Simulation summary

* Na₂SiSeO₆ in R3: GGA-PBEsol G_VRH 59.59 GPa, Hill-averaged Young's modulus 149.6 GPa, single-crystal elastic constant C11 280.2 GPa, single-crystal elastic constant C12 96.74 GPa, single-crystal elastic constant C13 28.19 GPa
* Cd4HgSTe4 in R3m: PET-OMAD-S (machine-learned potential) G_VRH 13.58 GPa, Hill-averaged Young's modulus 36.82 GPa, single-crystal elastic constant C11 64.16 GPa, single-crystal elastic constant C12 32.37 GPa, single-crystal elastic constant C13 29.66 GPa, single-crystal elastic constant C33 72.21 GPa